First-principles data

Compound & Space group & Functional & Formation energy from the elements [eV/atom] & measured \\
\hline
NaSbF6 & R-3 & r²SCAN+rVV10 & -2.8 & NaSbF6 (Fm-3m): formation enthalpy -2060 kJ/mol (298 K) \\